Simulation summary

tetragonal CaF4N2Th2 [I4/mmm], temperature: 300 by Boltzmann equation in PBEsol => mean κ_L at room temperature (BTE, PBEsol) 5.33 W/mK
monoclinic zirconium dioxide, temperature: 300 by Boltzmann equation in PBEsol => mean κ_L at room temperature (BTE, PBEsol) 10.11 W/mK; vs lab value: thermal conductivity 7.1 W/(m K) (monoclinic, ceramic, 298 K, undoped)
tetragonal CeLa2O4Se [P4/mmm], temperature: 300 by Boltzmann equation in PBEsol => mean κ_L at room temperature (BTE, PBEsol) 7.01 W/mK
hexagonal AsBe2Na2P [P-6m2], temperature: 300 by Boltzmann equation in PBEsol => mean κ_L at room temperature (BTE, PBEsol) 9.15 W/mK, lowest directional κ_L at room temperature from the PBEsol phonon Boltzmann transport equation 1.84 W/mK, ratio of κ_ph in the most conductive direction to that in the least conductive (300 K, Boltzmann equation, PBEsol) 6.98, mean frequency-normalised phonon broadening at room temperature from Boltzmann transport with the PBEsol functional 1.5 %, κ_C/(κ_P + κ_C) at room temperature (PBEsol phonon BTE) 1 %
cubic AsNbRu [F-43m], temperature: 300 by Boltzmann equation in PBEsol => mean κ_L at room temperature (BTE, PBEsol) 36.96 W/mK
rhombohedral iridium trifluoride (IrF3) [R-3c] by Boltzmann equation in PBEsol => mean κ_L at room temperature (BTE, PBEsol) 25.89 W/mK
tetragonal Cu2LiSe4V [P-42m] by Boltzmann equation in PBEsol => mean κ_L at room temperature (BTE, PBEsol) 5.68 W/mK
orthorhombic S4SrTa2 [Imm2], temperature: 300 by Boltzmann equation in PBEsol => mean κ_L at room temperature (BTE, PBEsol) 12.42 W/mK